Formula  Space group  Case  Theory  Remark  Surface energy [J m-2]  observed
B1 PbTe  -  (001) slab, film 6.4 angstroms in thickness  DFT (LDA)  doubtful: it includes the strain energy of another functional's geometry  0.29  -
GaAlP2  Pmc21  (010) slab, film 6.7 angstroms in thickness  DFT-PBE  -  0.61  -
YTeF  R-3m  (11-20) surface, 8.2 Å film  PET-OMAD-S (machine-learned potential)  -  0.45  -
WSn2  P6222  (0001) slab, film 7.5 angstroms in thickness  DFT-r2SCAN  -  1.06  -
Ti3CN2  I4/mmm  (001) slab, film 19.1 angstroms in thickness  DFT (LDA)  doubtful: it includes the strain energy of another functional's geometry  1.57  -
GaAlNP  P3m1  (11-20) slab, film 7.0 angstroms in thickness  LAK  doubtful: it includes the strain energy of another functional's geometry  0.48  -
In3AsP2  P4mm  (110) slab, film 8.5 angstroms in thickness  PET-OMat-S (machine-learned potential)  -  0.28  -
ScAlN2  C2/m  (010) slab, film 6.0 angstroms in thickness  PET-OMAD-S (machine-learned potential)  -  2.67  -
KHgAs  P63/mmc  (11-20) slab, film 9.0 angstroms in thickness  DFT-r2SCAN  -  0.36  -
In5P2As2Sb  I-4m2  (100) slab, film 8.6 angstroms in thickness  DFT-PBEsol  -  0.54  -
alpha-AuTi3  Pm-3m  (111) slab, film 7.0 angstroms in thickness  PET-OMAD-S (machine-learned potential)  -  1.90  -
GaAs  -  (110) slab, film 16.3 angstroms in thickness  SevenNet-l3i5 (machine-learned potential)  -  0.54  surface energy 0.73 J/m² (single crystal, (110) face, indentation bend fracture)
α-quartz SiO2  P3121  (0001) slab, film 9.2 angstroms in thickness  PW91  doubtful: it includes the strain energy of another functional's geometry  2.17  SiO2 (quartz, P3121): mean surface energy 0.78 J/m² (powder)
CdZnTe2  R3m  (11-20) slab, film 6.6 angstroms in thickness  DFT-PBEsol  -  0.30  -
SnSiO4  C2221  (110) slab, film 5.1 angstroms in thickness  DFT (LDA)  doubtful: it includes the strain energy of another functional's geometry  0.45  -
GeSiO4  P-421m  (001) surface, 5.6 Å film  DFT-PBEsol  -  1.30  -
BaCaF4  R-3m  (11-20) slab, film 6.2 angstroms in thickness  PET-OMat-S (machine-learned potential)  -  0.39  -
Li2FCl  P3m1  (11-20) slab, film 10.7 angstroms in thickness  DFT-PBE  -  -0.04  -
NiPt  C2/m  (100) slab, film 8.7 angstroms in thickness  MEAM (force field)  -  1.70  -
L10 FeNi  P4/mmm  (110) slab, film 7.0 angstroms in thickness  MEAM (force field)  -  2.09  -
hcp Ir  -  (10-10) slab, film 9.5 angstroms in thickness  MEAM (force field)  -  2.86  -
CoNiAl2  Pmma  (100) slab, film 6.1 angstroms in thickness  DFT-PBEsol  -  2.00  -
Si2CGe  P3m1  (11-20) slab, film 5.1 angstroms in thickness  DFT (LDA)  -  0.82  -
BaNCSCl  P21/m  (010) slab, film 6.9 angstroms in thickness  PET-OMAD-S+D3(BJ) (machine-learned potential)  -  0.47  -